Computed values

compound  symmetry  case  method  remark  result
rock-salt magnesium selenide  Fm-3m  (110)-oriented surface, slab thickness = 7.8 Å  HSE06@PBE  -  ionization potential 5.7 eV
RbC2N3  -  (100) slab, approx. thickness 9 Å, P instead of the outermost N  DFT (LDA)  -  electron affinity 2.4 eV
ordered InTe0.5Se0.25S0.25  Pm  free-standing 2D crystal, thickness of 2 layers  PBEsol+D3(BJ)  doubtful  electron affinity 4.4 eV
YSc2In3N6  C2/m  (100) surface, 7.0 Å film  DFT (PBE)  doubtful: it includes the strain energy of another functional's geometry  surface energy 1.0 J/m2
GaGe17Si6  P1  -  DFT (PBE)  -  lattice constant a 8.023 Å; lattice constant b 8.024 Å; lattice constant c 10.66 Å
BeCoNiGe  F-43m  (110) surface, 5.8 Å film  DFT (PBE)  -  work function 4.9 eV
Zn4S3Se  Cm  -  PBE0@PBE  -  calculated smallest direct gap 3.745 eV
In2PBr  Pmn21  -  PBEsol+D3  doubtful: the k-points may have missed a band edge, or a crossing of bands  calculated smallest direct gap 0.838 eV
Co2Ni3Cu  Cm  -  EAM (force field)  -  transverse speed of sound in a polycrystal 2.812 km/s; elastic Debye temperature 418.8 K
As2Se3 (arsenic(III) selenide)  P21/c  free-standing 2D crystal, 1-layer-thick film  PBE+D3(BJ)  -  ionization potential 5.2 eV
Gd4TiO4Se4  C2/m  -  DFT (PBEsol)  doubtful  largest spin moment on one atom 6.753 μB
ordered Cd0.5Zn0.5Se  R3m  neutral Se-site vacancy (V_Se) (next to 1 Cd and 3 Zn), biaxially strained by +2% in the (0001) plane ({111} in cubic notation), cell of 28 atoms, elemental reference states  DFT (PBEsol)  -  formation energy 3.1 eV
rock-salt HfN  Fm-3m  neutral N vacancy, 32-atom cell, N-rich  DFT (PBEsol)  -  formation energy 3.4 eV
AuIn2  P4/nmm  (100) surface, 3.5 Å film  DFT (PBEsol)  -  density of states within about 0.2 eV of the Fermi level 0.396 states/eV per atom
gallium aluminum oxide GaAlO3  Cm  neutral Ga antisite on the Al site (Ga_Al) (6-fold site), 30-site supercell, all Δμ = 0 relative to the elemental phases  DFT (PBE)  -  formation energy 3.0 eV
tantalum vanadium carbide TaVC2  P4/mmm  -  DFT (PBE)  -  density of states within about 0.2 eV of the Fermi level 0.492 states/eV per atom; mean Fermi velocity 5.308 10⁵ m/s